Computed values

GGA-PBE run on B1 Co1 Fe1 (010) surface (Ima2), 5.0 Å film finished: work function = 3.4 eV
r2SCAN meta-GGA run on As1 Ga1 Mo1 (I4mm) finished: density of states within about 0.4 eV of the Fermi level = 0.220 states/eV per atom
GGA-PBE run on Al2 Cu1 (P-3m1), under +2% of biaxial strain in the (0001) plane ({111} on the underlying cubic axes) (remark: doubtful) finished: density of states within about 0.4 eV of the Fermi level = 0.298 states/eV per atom
DFT-LDA run on N3 Ti2 Zr1 (001) surface (Immm), 4.6 Å film finished: work function = 3.9 eV
PBE+D3(BJ) run on Mo1 S2 Se2 W1 (Cm), atomically thin sheet, 2 layers (remark: doubtful) finished: electron affinity = 3.5 eV
rev-vdW-DF2 run on Cr1 Cu1 Te2 (P-4m2), atomically thin sheet, 1 layer finished: energy of formation = 0.1 eV per atom
GGA-PBEsol run on S3 Sb1 Tl3 (R3m), neutral antimony antisite on the sulfur site (Sb_S), 28-atom cell (remark: doubtful) finished: net spin moment of the cell = 0.324 μB, largest spin moment on one atom = 0.060 μB
GGA-PBEsol run on C1 Li2 Sr2 Te1 (100) surface (Pmn21), 8.2 Å film finished: electron affinity = 2.2 eV
GGA-PBEsol run on ZrSiO4 (P2) finished: mean electronic relative permittivity = 2.909, long-wavelength refractive index (mean over directions) = 1.706 [experimental value: ZrSiO4 (phase not stated): electronic permittivity = 3.8 (from refractive index squared); ZrSiO4 (zircon, I41/amd): refractive index = 1.925 (at 589 nm)]
CHGNet 0.3.0 (machine-learned potential) run on IrPtGeSi (P21/m) finished: volume = 16 Å³ per atom
HSEsol run on Al1 Ga2 N6 Sc3 (Cm) finished: calculated widest gap near the Fermi level = 3.528 eV, calculated gap between filled and empty levels = 3.528 eV
DFT-LDA run on FeSb3 (Im-3), Ag substituting for Fe, 1 in 8 finished: largest spin moment on one atom = 0.790 μB
MACE-MPA-0 (machine-learned potential) run on Ag4 Ge1 Mg2 Si1 Te8 (C2) finished: energy of formation = -0.3 eV per atom
MACE-MPA-0 (machine-learned potential) run on Re1 W6 (C2/m) finished: bulk modulus = 362 GPa
DFT-LDA run on alpha-elemental tin (110) surface (Fd-3m), 11.5 Å film, hydrogen-capped finished: ionization potential = 4.4 eV
r2SCAN meta-GGA run on Cl1 Cu3 S3 Te1 (R3m), selenium replacing chlorine (Se_Cl), 1 in 4 finished: lattice constant a = 7.361 Å, lattice constant c = 10.25 Å, mean distance from the doped site to its 3 nearest neighbours = 2.362 Å, change in volume per atom = 0.282 %
PBE+D3 run on Cu1 Li1 O1 (110) surface (I4/mmm), 12.0 Å film (remark: doubtful: it includes the strain energy of another functional's geometry) finished: surface energy = 0.7 J/m²
GGA-PBEsol run on zirconium(IV) selenide (P21/c) finished: volume = 23 Å³ per atom
GGA-PBEsol run on rocksalt scandium mononitride (001) surface (Fm-3m), 11.2 Å film finished: density of states within about 0.2 eV of the Fermi level = 0.016 states/eV per atom
rev-vdW-DF2 run on Pd1 Pt1 Te2 (R3m), neutral palladium antisite on the platinum site (Pd_Pt), 28-atom cell, from the pure elements finished: defect formation energy = 0.0 eV
GGA-PBEsol run on Ge1 Si1 Ti2 (010) surface (P-6m2), 5.2 Å film finished: surface energy = 1.8 J/m²
GGA-PBE run on HfSTe, Cl substituting for Te in a sheet, 1 in 12 (remark: doubtful: it includes the strain energy of another functional's geometry) finished: substitution energy = -1.1 eV
GGA-PBEsol run on Ag1 Al2 Co1 (110) surface (P4/mmm), 8.0 Å film finished: net moment = 0.0 μB per atom
MACE-MPA-0 (machine-learned potential) run on C3 Ge2 Si1 (010) surface (Cm), 6.4 Å film finished: surface energy = 0.8 J/m²